First-principles data

Calculations on CH<sub>3</sub>CHC(O)CHCCHC adsorbed on the Ru (0001) facet with r2SCAN+rVV10//rev-vdW-DF2 (remark: the same calculation in rev-vdW-DF2 missed its lab check) yield an E<sub>form</sub> (ref. CH<sub>4</sub>(g), H<sub>2</sub>O(g), H<sub>2</sub>(g)) of 6.43 eV.